Computed values

According to BEEF-vdW, RbCeS2 in R-3m has a wavenumber of the lowest-lying optical phonon at the Brillouin zone centre (negative if imaginary) of 65.91 cm-1.